Simulation summary

DFT (r2SCAN) run on rhombohedral RaBaPt (space group R3m) finished: net spin moment = 0.00 μB per atom